## NiFeB<sub>2</sub> (010) [P2<sub>1</sub>/m, no. 11], 6.0 Å film
DFT-PBE results
remark: doubtful: it includes the strain energy of another functional's geometry
surface energy: 3.07 J/m2

## chi-Co<sub>3</sub>W (0001), 4.1 Å film
AM05 results
remark: doubtful: it includes the strain energy of another functional's geometry
surface energy: 3.28 J/m2

## Ga<sub>3</sub>As<sub>2</sub>Sb (010) [Cc, no. 9], 10.7 Å film
DFT-PBEsol results
surface energy: 0.53 J/m2

## Li3As [P6/mmm], (11-20) surface, 6.8 Å film
PBE+D3(BJ) results
surface energy: 0.81 J/m2

## NiCo (10-10) [R-3m, no. 166], 3.5 Å film
SevenNet-0 (machine-learned potential) results
surface energy: 2.19 J/m2

## B2 MnV (110), 8.0 Å film
DFT (LDA) results
remark: doubtful
surface energy: 3.62 J/m2

## Li<sub>4</sub>NH (110) [I4<sub>1</sub>/a, no. 88], 3.4 Å film
PBE+D2 results
remark: doubtful: it includes the strain energy of another functional's geometry
surface energy: 1.03 J/m2

## B1 InP (001), 16.4 Å film
vdW-DF-cx results
remark: doubtful: it includes the strain energy of another functional's geometry
surface energy: 0.64 J/m2
observed: InP (F-43m): surface energy = 0.86 J/m² ((110) face, fracture surface energy)

## VLi<sub>2</sub>O<sub>2</sub>F (110) [C2/m, no. 12], 7.9 Å film
DFT-PBEsol results
surface energy: 1.14 J/m2

## WC-type TaC [P-6m2], (11-20) surface, 6.0 Å film
DFT-PBE results
remark: doubtful: it includes the strain energy of another functional's geometry
surface energy: 2.64 J/m2
observed: TaC (phase not stated): mean surface energy = 1.29 J/m² (1373 K)

## HgY (110) [Pm-3m, no. 221], 7.8 Å film
PET-MAD-S 1.6 (machine-learned potential) results
surface energy: 1.06 J/m2

## MgSnO<sub>2</sub> (010) [P2<sub>1</sub>/m, no. 11], 3.5 Å film
PBE+D3(BJ) results
remark: doubtful: it includes the strain energy of another functional's geometry
surface energy: 0.96 J/m2

## SnAgLi<sub>2</sub> (110) [Fm-3m, no. 225], 4.5 Å film
revPBE results
remark: doubtful: it includes the strain energy of another functional's geometry
surface energy: 0.37 J/m2

## CdSnTe<sub>2</sub> (11-20) [R-3m, no. 166], 6.5 Å film
WC results
remark: doubtful: it includes the strain energy of another functional's geometry
surface energy: 0.53 J/m2

## ordered Mg<sub>0.8</sub>Zn<sub>0.2</sub>O (100) [C2/m, no. 12], 4.3 Å film
DFT (LDA) results
remark: doubtful: it includes the strain energy of another functional's geometry
surface energy: 3.38 J/m2

## rhombohedral Bi (0001), 11.5 Å film
DFT (LDA) results
surface energy: 0.36 J/m2
observed: Bi (phase not stated): mean surface energy = 0.501 J/m² (509 to 518 K)

## ZnMnSe<sub>2</sub> (11-20) [P3m1, no. 156], 4.0 Å film
DFT-PBEsol results
surface energy: 0.37 J/m2

## GaIn<sub>2</sub>Sb<sub>3</sub> (100) [Imm2, no. 44], 9.0 Å film
PET-OMat-S (machine-learned potential) results
surface energy: 0.37 J/m2

## InNi<sub>2</sub>Zr<sub>2</sub> (100) [P4/mbm, no. 127], 3.6 Å film
MACE-MPA-0 (machine-learned potential) results
surface energy: 1.74 J/m2

## phenacite-type Ge<sub>3</sub>N<sub>4</sub> (0001), 6.2 Å film
PBE+D3 results
remark: doubtful: it includes the strain energy of another functional's geometry
surface energy: 2.07 J/m2

## NiCoMo<sub>2</sub> (110) [Pmmm, no. 47], 8.6 Å film
DFT-PBE results
surface energy: 2.46 J/m2

## Rb2PdTe2 [Immm], (100) surface, 6.0 Å film
PET-OMat-S (machine-learned potential) results
surface energy: 0.42 J/m2

## MoW<sub>2</sub>Ge<sub>2</sub>Si<sub>4</sub> (100) [Fmm2, no. 42], 6.9 Å film
rev-vdW-DF2 results
remark: doubtful: it includes the strain energy of another functional's geometry
surface energy: 2.25 J/m2

## Al5P3N2 [R3m], (11-20) surface, 5.4 Å film
DFT-PBEsol results
remark: doubtful: it includes the strain energy of another functional's geometry
surface energy: 0.94 J/m2